## Ca2Au6Zn9 (P6/mmm)
r²SCAN results
3d-projected local density of states at the Fermi level per eV per calcium atom: 0.42
5d-projected local density of states at the Fermi level per eV per gold atom: 0.066
3d-projected local density of states at the Fermi level per eV per zinc atom: 0.006

## Zr5Nb2 (I4/mmm)
r²SCAN results
4d-projected local density of states at the Fermi level per eV per zirconium atom: 1.32
4d-projected local density of states at the Fermi level per eV per niobium atom: 1.03

## tetragonal Lu2FeGa8 (#123)
r²SCAN results
5d-projected local density of states at the Fermi level per eV per lutetium atom: 0.33
4f-projected local density of states at the Fermi level per eV per lutetium atom: 0.005
3d-projected local density of states at the Fermi level per eV per iron atom: 0.89
4s-projected local density of states at the Fermi level per eV per gallium atom: 0.057
4p-projected local density of states at the Fermi level per eV per gallium atom: 0.17

## orthorhombic Ba2Ag5Zn5 (#38)
r²SCAN results
5d-projected local density of states at the Fermi level per eV per barium atom: 1.00
4d-projected local density of states at the Fermi level per eV per silver atom: 0.042
3d-projected local density of states at the Fermi level per eV per zinc atom: 0.008